Relaxed structures from a DFT study of Cr on Ga's site at the perfect screw dislocation in GaAs (F-43m)

They can include metastable forms and reference structures, such as a clean host or a free molecule. Learned potentials proposed many of the starting structures, and made any amorphous part.

The defect in the dipole's cell (As288CrGa287, net moment 3 μB), relaxed in r2SCAN:
576
Lattice="21.2493 -19.6576 2.0034 20.655 19.6576 -2.0062 0 0 16.0337" pbc="T T T"
Ga 30.107 10.231 -0.974
As 27.776 9.462 -0.759
Ga 13.839 6.886 -0.671
As 13.844 9.34 -0.735
As 25.471 6.165 -0.579
Ga 16.156 10.178 -0.59
Ga 23.123 10.261 -0.569
As 16.153 12.633 -0.551
Ga 25.428 13.559 -0.592
As 18.51 6.125 -0.504
Ga 20.82 6.966 -0.491
As 20.809 9.422 -0.528
As 23.112 12.718 -0.504
Ga 18.461 13.477 -0.467
Ga 18.54 3.672 -0.365
As 18.436 15.931 -0.318
Ga 20.736 16.785 -0.291
Ga 40.728 0.403 0.027
As 20.659 19.234 -0.028
Ga 5.787 0.483 0.114
Ga 29.987 0.542 0.29
As 25.714 -3.66 0.377
Ga 14.124 -2.954 0.38
As 5.687 2.922 0.387
Ga 35.978 3.608 0.431
Ga 28.047 -2.855 0.483
As 33.671 2.732 0.601
Ga 8.002 3.694 0.623
As 11.854 -3.883 0.693
As 8.009 6.159 0.74
Ga 11.812 -6.298 0.772
As 30.426 -6.993 0.895
Ga 31.287 6.954 0.901
Ga 30.419 -9.444 0.962
As 10.342 9.383 1.011
As 31.292 9.412 0.98
As 9.46 -6.971 1.118
Ga 10.332 6.927 1.079
Ga 32.724 -6.165 1.226
As 28.942 6.249 1.208
Ga 12.67 10.164 1.226
As 32.718 -3.68 1.334
As 12.726 2.785 1.334
Ga 28.954 3.825 1.279
Ga 26.616 10.278 1.288
As 15.017 6.091 1.38
Ga 24.306 6.989 1.434
As 17.323 9.38 1.432
As 24.298 9.448 1.414
As 26.616 12.74 1.363
Ga 14.984 13.446 1.444
Ga 7.038 -2.768 1.53
Ga 15.03 3.633 1.521
As 21.992 6.155 1.518
Ga 17.331 6.923 1.477
Ga 19.635 10.219 1.478
As 19.622 12.674 1.533
Ga 21.932 13.516 1.525
As 4.736 -3.639 1.588
Ga 35.042 -2.929 1.603
As 26.669 2.89 1.554
As 10.711 -0.568 1.659
As 19.712 2.851 1.673
Ga 22.015 3.699 1.654
As 21.893 15.969 1.687
As 34.89 -0.483 1.91
Ga 12.944 0.369 1.917
Ga 26.608 0.416 1.853
As 17.503 -0.453 2.018
As 24.337 -0.401 1.963
Ga 2.281 0.44 2.006
Ga 19.796 0.403 1.959
Ga 37.215 0.376 2.009
As 6.955 -0.332 2.098
As 20.006 -16.805 2.293
Ga 22.309 -15.952 2.309
As 22.202 -3.693 2.28
Ga 17.577 -2.903 2.267
Ga 24.505 -2.84 2.31
As 22.283 -13.498 2.446
As 19.924 -6.988 2.441
Ga 22.235 -6.145 2.444
As 15.274 -3.751 2.4
As 37.168 2.816 2.387
Ga 4.533 3.732 2.409
Ga 17.624 -12.743 2.492
Ga 24.595 -12.661 2.52
As 17.62 -10.285 2.543
As 24.594 -10.203 2.55
Ga 19.933 -9.444 2.492
Ga 15.282 -6.205 2.538
As 15.308 -13.585 2.59
As 26.913 -6.907 2.612
As 29.277 -3.641 2.644
Ga 10.612 -2.914 2.612
Ga 26.908 -9.362 2.685
As 9.175 3.012 2.726
Ga 32.475 3.635 2.738
Ga 12.967 -9.476 2.758
As 12.971 -7.027 2.772
Ga 29.246 -6.11 2.814
As 32.476 6.101 2.832
Ga 30.019 0.6 2.895
Ga 30.112 10.248 3.036
Ga 9.074 0.607 3.069
As 33.926 -7.043 3.224
Ga 8.289 -6.101 3.187
As 30.127 3.005 3.241
Ga 11.525 3.638 3.238
As 11.523 6.105 3.152
Ga 13.842 6.915 3.345
Ga 27.781 7.009 3.266
As 13.832 9.376 3.283
As 27.784 9.465 3.265
As 8.314 -3.63 3.362
Ga 31.57 -2.921 3.384
As 25.469 6.183 3.433
Ga 16.152 10.189 3.421
Ga 23.122 10.253 3.434
Ga 25.426 13.549 3.407
Ga 25.49 3.726 3.539
As 18.504 6.113 3.502
Ga 20.816 6.958 3.513
As 20.808 9.414 3.477
As 16.141 12.646 3.464
As 23.112 12.708 3.498
Ga 18.452 13.485 3.546
As 36.223 -3.757 3.588
As 16.218 2.81 3.583
Ga 18.529 3.657 3.642
Ga 38.521 -2.905 3.707
Ga 3.54 -2.833 3.652
As 23.185 2.888 3.675
As 18.417 15.94 3.702
Ga 20.72 16.792 3.727
As 27.901 -0.345 3.848
Ga 23.236 0.439 3.95
As 38.453 -0.453 3.952
As 3.383 -0.393 3.994
As 20.959 -0.423 3.986
Ga 16.262 0.371 3.961
Ga 40.746 0.404 4.004
As 20.632 19.241 3.999
As 13.935 -0.483 4.067
Ga 5.651 0.44 4.079
Ga 33.897 0.368 4.058
As 23.479 -16.77 4.289
Ga 18.825 -15.998 4.329
As 18.739 -3.726 4.288
Ga 21.039 -2.871 4.254
As 31.663 -0.57 4.31
Ga 18.763 -6.18 4.439
As 25.69 -3.64 4.385
Ga 14.081 -2.927 4.386
As 5.709 2.909 4.398
As 18.8 -13.541 4.474
As 25.761 -13.473 4.531
Ga 21.113 -12.696 4.459
As 21.105 -10.24 4.499
Ga 23.42 -9.399 4.536
As 16.454 -7.021 4.528
As 23.412 -6.941 4.476
Ga 27.991 -2.773 4.464
Ga 35.983 3.634 4.455
Ga 14.145 -12.762 4.64
Ga 16.458 -9.475 4.564
Ga 25.727 -6.099 4.568
As 33.68 2.785 4.639
Ga 28.075 -12.655 4.704
As 14.146 -10.31 4.711
As 28.076 -10.202 4.714
As 11.746 -3.662 4.678
Ga 7.997 3.833 4.684
Ga 11.761 -6.147 4.773
As 7.987 6.255 4.763
As 30.411 -6.971 4.883
Ga 31.283 6.941 4.901
Ga 30.402 -9.426 4.955
As 10.333 9.422 5.018
As 31.289 9.401 4.982
As 9.452 -6.946 5.135
Ga 10.331 6.96 5.084
Ga 32.763 -6.301 5.218
As 28.962 6.165 5.229
As 32.801 -3.886 5.307
Ga 28.955 3.7 5.336
Ga 12.663 10.184 5.268
Ga 26.605 10.29 5.294
As 12.722 2.732 5.372
As 15.015 6.071 5.384
Ga 24.295 6.997 5.442
As 17.325 9.374 5.435
As 24.292 9.452 5.423
As 26.601 12.742 5.374
Ga 7.06 -2.81 5.502
Ga 15.03 3.606 5.537
As 21.985 6.159 5.525
Ga 17.33 6.915 5.484
Ga 19.639 10.216 5.483
As 19.629 12.674 5.535
Ga 14.973 13.447 5.467
Ga 21.942 13.518 5.529
As 4.745 -3.655 5.586
Ga 35.069 -2.956 5.606
As 26.639 2.927 5.564
Ga 9.039 0.554 5.675
As 19.708 2.852 5.677
Ga 22.01 3.706 5.655
As 21.91 15.974 5.685
Ga 26.734 0.487 5.824
As 35.136 -0.505 5.938
Ga 19.774 0.402 5.933
As 17.495 -0.461 5.965
As 6.831 -0.39 6.028
As 24.431 -0.377 5.969
Ga 37.378 0.378 6.022
Ga 12.851 0.327 6.132
Ga 2.273 0.44 6.053
As 20.006 -16.807 6.297
Ga 22.309 -15.958 6.312
As 22.207 -3.68 6.296
Ga 17.563 -2.908 6.265
Ga 24.508 -2.819 6.33
As 15.264 -3.761 6.382
As 37.195 2.813 6.388
Ga 4.53 3.731 6.392
As 22.286 -13.503 6.452
Ga 17.63 -12.732 6.504
Ga 24.597 -12.661 6.529
Ga 19.938 -9.436 6.504
As 19.929 -6.98 6.455
Ga 15.279 -6.214 6.533
Ga 22.24 -6.136 6.457
As 15.316 -13.566 6.61
As 17.624 -10.275 6.556
As 24.589 -10.207 6.557
As 26.899 -6.926 6.614
As 29.212 -3.647 6.619
Ga 12.962 -9.481 6.732
Ga 26.906 -9.384 6.688
As 12.961 -7.027 6.72
As 9.171 2.868 6.657
Ga 29.216 -6.105 6.807
Ga 10.611 -3.016 6.825
Ga 32.435 3.646 6.777
As 32.461 6.11 6.846
As 31.646 -0.591 6.901
Ga 30.108 10.235 7.042
As 10.696 -0.591 7.083
As 11.509 6.1 7.146
Ga 8.269 -6.107 7.208
Ga 31.548 -3.015 7.184
Ga 11.48 3.637 7.208
Ga 27.774 7.023 7.241
As 33.905 -7.02 7.292
As 30.123 2.877 7.32
Ga 13.84 6.887 7.346
As 13.844 9.341 7.282
As 27.777 9.469 7.257
As 8.272 -3.65 7.403
As 25.462 6.197 7.437
Ga 16.157 10.178 7.426
Ga 23.126 10.26 7.446
Ga 25.43 13.558 7.424
As 18.512 6.124 7.512
Ga 20.823 6.966 7.525
As 20.811 9.421 7.488
As 16.152 12.633 7.466
As 23.115 12.717 7.511
Ga 18.461 13.476 7.55
As 36.192 -3.758 7.631
As 16.243 2.816 7.6
Ga 25.47 3.748 7.565
Ga 38.497 -2.907 7.735
Ga 3.559 -2.825 7.652
As 23.171 2.895 7.678
Ga 18.542 3.671 7.652
As 18.435 15.93 7.699
Ga 20.735 16.784 7.725
As 27.773 -0.381 7.923
Ga 33.798 0.33 7.858
Ga 23.214 0.444 7.918
As 38.443 -0.459 8.026
As 3.484 -0.381 8.006
As 20.923 -0.417 7.977
Ga 16.428 0.38 7.967
Ga 40.726 0.402 8.047
As 20.659 19.233 7.99
As 14.187 -0.505 8.056
Ga 5.788 0.483 8.131
As 23.472 -16.767 8.302
Ga 18.837 -15.987 8.338
As 18.725 -3.718 8.296
Ga 21.026 -2.864 8.26
Ga 29.981 0.56 8.286
Ga 18.756 -6.174 8.448
As 25.689 -3.649 8.394
Ga 14.125 -2.955 8.398
As 5.687 2.923 8.404
Ga 35.98 3.61 8.446
As 18.809 -13.535 8.482
As 25.764 -13.47 8.543
Ga 21.119 -12.694 8.465
As 21.109 -10.239 8.507
Ga 23.421 -9.399 8.546
As 16.443 -7.013 8.538
As 23.412 -6.944 8.486
Ga 27.995 -2.795 8.518
Ga 16.449 -9.47 8.574
Ga 25.725 -6.103 8.576
As 33.671 2.737 8.614
Ga 8.003 3.695 8.64
Ga 14.132 -12.745 8.652
Ga 28.072 -12.63 8.749
As 14.127 -10.282 8.72
As 28.074 -10.179 8.739
As 11.855 -3.882 8.71
Ga 11.813 -6.297 8.789
As 8.009 6.161 8.755
As 30.385 -6.919 8.898
Ga 31.289 6.959 8.918
Ga 30.4 -9.394 8.972
As 10.336 9.399 9.011
As 31.294 9.416 8.997
As 9.461 -6.968 9.136
Ga 10.33 6.938 9.086
Ga 32.7 -6.14 9.239
As 28.943 6.262 9.225
Ga 12.666 10.174 9.236
As 12.728 2.783 9.349
Ga 28.954 3.841 9.293
Ga 26.617 10.28 9.307
As 32.647 -3.654 9.351
As 15.019 6.09 9.395
As 17.325 9.379 9.447
As 24.297 9.454 9.436
As 26.617 12.742 9.38
Ga 7.04 -2.767 9.546
Ga 15.032 3.632 9.538
As 21.991 6.158 9.537
Ga 17.333 6.922 9.493
Ga 24.303 6.998 9.459
Ga 19.637 10.218 9.494
As 19.624 12.673 9.548
Ga 14.978 13.45 9.456
Ga 21.934 13.514 9.541
As 4.739 -3.64 9.603
Ga 34.996 -2.922 9.627
As 26.65 2.954 9.556
As 10.711 -0.568 9.677
As 19.711 2.853 9.693
Ga 22.013 3.703 9.672
As 21.897 15.967 9.701
Ga 26.567 0.508 9.827
As 34.875 -0.476 9.93
Ga 12.946 0.368 9.934
As 17.502 -0.452 10.037
As 24.326 -0.386 9.968
Ga 2.281 0.439 10.023
Ga 19.794 0.405 9.978
Ga 37.207 0.376 10.028
As 6.956 -0.333 10.114
As 20.005 -16.805 10.311
Ga 22.309 -15.951 10.327
As 22.204 -3.683 10.299
Ga 17.574 -2.902 10.29
Ga 24.508 -2.825 10.34
As 15.273 -3.751 10.42
As 37.166 2.817 10.404
Ga 4.533 3.731 10.426
As 22.284 -13.497 10.463
Ga 17.626 -12.741 10.509
Ga 24.595 -12.66 10.538
Ga 19.937 -9.44 10.51
As 19.929 -6.983 10.46
Ga 22.24 -6.135 10.465
As 15.31 -13.582 10.606
As 17.622 -10.282 10.56
As 24.593 -10.201 10.567
As 26.906 -6.903 10.629
Ga 15.283 -6.204 10.556
Ga 10.613 -2.914 10.629
Ga 26.906 -9.36 10.705
As 29.154 -3.564 10.724
As 9.176 3.012 10.741
Ga 12.968 -9.474 10.775
As 12.972 -7.025 10.79
Ga 32.474 3.635 10.752
As 32.476 6.101 10.848
Ga 29.218 -6.06 10.852
Ga 30.005 0.602 10.893
Ga 9.075 0.607 11.086
Ga 30.113 10.249 11.055
As 33.916 -7.031 11.23
Ga 8.29 -6.099 11.205
Ga 11.525 3.639 11.249
As 11.524 6.106 11.159
As 30.124 3.006 11.251
Ga 27.782 7.011 11.287
As 13.831 9.378 11.292
As 27.784 9.466 11.284
As 8.315 -3.629 11.38
Ga 31.51 -2.903 11.434
Ga 13.842 6.917 11.357
Ga 16.151 10.19 11.434
Ga 25.426 13.549 11.425
As 18.504 6.114 11.52
As 25.468 6.188 11.459
Ga 20.816 6.959 11.533
As 20.808 9.414 11.496
Ga 23.122 10.253 11.457
As 16.143 12.647 11.473
As 23.112 12.709 11.518
As 36.212 -3.752 11.596
As 16.218 2.811 11.601
Ga 25.488 3.732 11.568
Ga 18.454 13.485 11.559
Ga 38.515 -2.903 11.719
Ga 3.542 -2.833 11.667
As 27.843 -0.353 11.738
As 23.184 2.892 11.695
Ga 18.529 3.658 11.662
As 18.421 15.94 11.709
Ga 20.723 16.791 11.738
As 38.45 -0.452 11.968
As 3.384 -0.394 12.01
As 20.96 -0.421 12.005
Ga 16.264 0.372 11.981
Ga 23.237 0.443 11.964
Ga 40.744 0.403 12.021
As 20.633 19.24 12.013
As 13.936 -0.482 12.085
Ga 5.652 0.439 12.095
Ga 33.879 0.369 12.08
As 23.479 -16.77 12.306
Ga 18.825 -15.996 12.346
As 18.743 -3.724 12.308
Ga 21.044 -2.869 12.274
As 25.784 -3.589 12.362
Ga 14.08 -2.926 12.405
As 31.638 -0.556 12.35
As 5.709 2.907 12.414
As 18.803 -13.538 12.491
As 25.761 -13.473 12.548
Ga 21.116 -12.691 12.476
As 21.113 -10.231 12.516
As 16.456 -7.02 12.545
As 23.432 -6.922 12.495
Ga 18.765 -6.178 12.457
Ga 35.981 3.635 12.472
Ga 16.459 -9.474 12.581
Ga 23.431 -9.386 12.554
Ga 25.753 -6.06 12.588
Ga 14.145 -12.762 12.657
Ga 28.075 -12.655 12.721
As 14.147 -10.31 12.728
As 28.077 -10.203 12.729
As 11.746 -3.662 12.696
Cr 28.068 -2.634 12.677
As 33.676 2.787 12.657
Ga 7.997 3.832 12.7
Ga 11.761 -6.147 12.79
As 7.988 6.253 12.779
As 30.41 -6.975 12.896
Ga 31.283 6.936 12.919
Ga 30.405 -9.428 12.963
As 10.34 9.407 13.024
As 31.289 9.398 12.999
Ga 10.335 6.95 13.094
As 9.452 -6.945 13.153
Ga 32.76 -6.299 13.231
As 28.962 6.157 13.247
As 32.802 -3.884 13.315
Ga 12.666 10.18 13.28
Ga 26.604 10.289 13.313
As 12.72 2.734 13.387
Ga 28.963 3.689 13.354
As 15.012 6.073 13.399
As 24.292 9.449 13.445
As 26.599 12.741 13.392
Ga 7.059 -2.81 13.52
As 21.985 6.159 13.546
Ga 17.327 6.917 13.501
Ga 24.297 6.992 13.47
As 17.322 9.376 13.45
Ga 19.636 10.218 13.5
Ga 14.98 13.446 13.479
Ga 21.94 13.519 13.546
As 4.745 -3.655 13.603
Ga 35.07 -2.954 13.619
As 26.656 2.891 13.574
Ga 15.028 3.608 13.553
As 19.628 12.675 13.55
Ga 9.039 0.554 13.692
As 19.71 2.852 13.697
Ga 22.013 3.705 13.677
As 21.909 15.975 13.701
Ga 26.748 0.434 13.807
As 17.498 -0.46 13.984
As 35.131 -0.504 13.953
As 6.831 -0.39 14.044
As 24.433 -0.383 13.983
Ga 19.779 0.403 13.954
Ga 37.374 0.378 14.038
Ga 12.85 0.328 14.149
Ga 2.274 0.439 14.069
As 20.005 -16.807 14.313
Ga 22.308 -15.959 14.328
As 22.235 -3.681 14.305
Ga 17.565 -2.907 14.283
Ga 24.552 -2.829 14.321
As 15.265 -3.76 14.4
As 37.193 2.813 14.405
Ga 4.529 3.729 14.408
As 22.286 -13.503 14.469
Ga 17.631 -12.731 14.52
Ga 24.597 -12.662 14.545
Ga 19.941 -9.434 14.521
As 19.934 -6.978 14.471
Ga 22.247 -6.135 14.474
As 15.316 -13.566 14.627
As 17.627 -10.274 14.573
As 24.591 -10.208 14.574
As 26.917 -6.929 14.633
Ga 15.279 -6.213 14.55
Ga 12.961 -9.483 14.749
Ga 26.909 -9.385 14.704
As 12.961 -7.028 14.737
As 29.291 -3.751 14.666
As 9.17 2.867 14.674
Ga 10.61 -3.016 14.843
Ga 32.433 3.639 14.797
Ga 29.258 -6.173 14.873
As 31.648 -0.619 14.946
As 32.46 6.104 14.865
As 10.695 -0.591 15.1
Ga 8.268 -6.107 15.226
Ga 31.585 -3.054 15.235
Ga 11.48 3.637 15.225
As 11.508 6.098 15.164
As 33.915 -7.025 15.299
As 30.125 2.86 15.339
Ga 27.774 7.014 15.259
As 8.271 -3.651 15.42
As 36.213 -3.758 15.633
As 16.241 2.818 15.617
Ga 25.491 3.703 15.591
Ga 38.511 -2.906 15.744
Ga 3.558 -2.825 15.669
As 23.178 2.886 15.698
As 27.793 -0.432 15.937
Ga 33.798 0.323 15.881
Ga 23.229 0.436 15.941
As 38.447 -0.459 16.038
As 3.483 -0.381 16.023
As 20.934 -0.419 15.996
Ga 16.427 0.381 15.983
As 14.186 -0.504 16.072
As 23.472 -16.768 16.318
As 18.736 -3.719 16.308
Ga 21.042 -2.867 16.271
Ga 18.836 -15.988 16.355
As 18.808 -13.536 16.498
Ga 21.118 -12.695 16.481
As 21.109 -10.241 16.524
As 23.416 -6.948 16.502
Ga 18.756 -6.174 16.463
As 25.763 -13.473 16.559
Ga 16.449 -9.47 16.59
Ga 23.422 -9.401 16.563
As 16.444 -7.013 16.554
Ga 25.732 -6.113 16.59
Ga 14.131 -12.747 16.67
As 14.126 -10.284 16.737
Ga 28.07 -12.635 16.765
As 28.078 -10.187 16.756
